Calculated properties

## a-InGaZnO4 cooled at a rate of 270 × 10¹² K/s, O atom (bonded to 1 In, 2 Ga and 1 Zn; 3.07 Å from the defect) at an O vacancy holding one H (charge +1; as H on metal; the missing O was bonded to 1 In, 1 Ga and 1 Zn; nearest metals Ga at 2.0 Å, In at 2.1 Å, Zn at 2.7 Å, In at 3.1 Å and Ga at 3.4 Å)
r2SCAN results
remark: not checked against measurements; a learned potential made the glass; without the cell's charged background, about 0.2 eV higher per unit of positive charge; with the core hole its sign may differ
O 1s BE shift (initial state only) vs. mean O BE of the defect-free film: 0.49 eV
ΔE_B(O 1s, initial state) with respect to the same site in the defect-free cell: 0.12 eV